Simulation summary

## Rb2U(PO4)2 (space group P-3, No. 147)
r2SCAN+U results
net spin moment: 0.2 Bohr magnetons per atom